Simulation summary

With hybrid DFT (HSE06), we obtain for an O vacancy near the interface of SiO2 on Si(001) under 1.5% biaxial tension (within a-SiO2, 2.7 Å beyond interface 1, first shell of 2 Si) (remark: one site in one model; one charge is only metastable; not converged with the cell's size; this method missed its lab check) a defect level (+2/0) above E_V of a-SiO2 of 2.10 eV and an energy from the +2/0 transition level up to the amorphous SiO2 CBM of 5.37 eV.
Calculations on the reaction IrH(CO)3* → IrH(CO)2* + CO* on Ir(111) with rev-vdW-DF2 yield a d(Ir–C) at the transition state for the bond being cleaved of 2.43 angstrom, a modulus of the imaginary harmonic frequency of the transition structure on a rigid slab of 100 cm^-1, a net charge on the adsorbate at the saddle point (Bader partitioning) of -0.07 e and a change in forward activation energy on including zero-point energy of -0.01 eV.
With hybrid DFT (HSE06), we obtain for H on Se's site in GeAsSe in Pnna (remark: a charge may not be stable; this method missed its lab check on levels) a zero-phonon line (ZPL) for electron capture at q = +1 of 1.20 eV, a reorganisation energy λ for electron capture by a centre of charge +1 of 0.73 eV, a mean phonon energy ħω for electron capture at q = +1 of 12 meV, a lower bound on the HR factor for electron capture at charge +1 of 62.1, a classical barrier for nonradiative electron capture in the +1 charge state of 0.07 eV and a photoluminescence peak energy for radiative recombination of a conduction-band electron with the defect in charge state +1 of 0.46 eV.
Calculations on the gas-phase dissociative electron attachment e⁻ + Rh(CO)(PMe3) → Rh(CO)⁻ + PMe3 with r²SCAN-D4//ωB97X-D3(BJ) (remark: not checked against measurements) yield a thermodynamic threshold energy at 0 K of 0.51 eV.
With r²SCAN+rVV10//rev-vdW-DF2, we obtain for H–O bond scission of OH* to H* + O* over Rh(211) (remark: not checked against measurements; the slab's lower magnetic state isn't used) a reaction energy E_rxn, non-interacting separate adsorbates of 0.13 eV.
Calculations on the reaction Al(CH3)Cl* → Al(CH3)* + Cl* on Al/Ni-terminated NiAl(110) with harmonic transition-state theory on optB88-vdW//rev-vdW-DF2 (remark: the same calculation in rev-vdW-DF2 missed its lab check on barriers; no saddle was found on the path) yield a log10 of the forward rate constant in s⁻¹ at 200 °C of 8.4, a log10 of the forward rate constant in s⁻¹ at 300 °C of 9.3 and a log10 of the forward rate constant in s⁻¹ at 400 °C of 10.0.
With DD-PBE0 on r²SCAN+rVV10 geometries, we obtain for perovskite SrTiO3 with 5 Zr for Ti in 8 formula units (one quasi-random cell, stress-free, space group P1) (remark: not checked against measurements) a calculated band gap of 4.53 eV.
With scalar-relativistic r²SCAN, we obtain for a free pair of neutral gallium and yttrium atoms (lowest electronic state found, unrestricted calculation) an excess of α over β electrons at an interatomic distance of 0.3 Å of 2, an excess of α over β electrons at an interatomic distance of 0.35 Å of 2, an excess of α over β electrons at an interatomic distance of 0.4 Å of 2, an excess of α over β electrons at an interatomic distance of 0.45 Å of 2, an excess of α over β electrons at an interatomic distance of 0.5 Å of 2 and an excess of α over β electrons at an interatomic distance of 0.6 Å of 4.